Computed values

Task: estimate the DFT-PBEsol result for Ge₂SnTe₄ (C2/m) (-2.4% biaxial strain in the (001) plane, other dimensions held).
Answer: density of states within about 0.2 eV of the Fermi level 0.342 states/eV per atom, energy relative to the unstrained cell 10.55 meV/atom and mean in-plane stress, positive in tension -2.503 GPa

Task: estimate the DFT-PBEsol result for Mn4PAs3 (Pm) (+2.4% uniaxial strain along [001]).
Answer: lattice constant a 5.306 Å, lattice constant b 3.267 Å, lattice constant c 6.066 Å, density 7.508 g/cm³, mean distance to the nearest neighbour 2.314 Å and shortest distance from P to its first shell of neighbours 2.243 Å

Q: What does HSE06+D3(BJ) give for XeC₂O₄F₂ (C2/m) (-4.5% biaxial strain in the (100) plane)?
A: The calculated smallest direct gap is 5.465 eV and the mean in-plane stress, positive in tension is -0.455 GPa.

Q: What does BEEF-vdW give for YNi2Ga (P63/mmc) (-3% biaxial strain in the (0001) plane)?
A: The density of states within about 0.2 eV of the Fermi level is 0.606 states/eV per atom, the energy relative to the unstrained cell is 22.94 meV/atom and the mean in-plane stress, positive in tension is -7.216 GPa.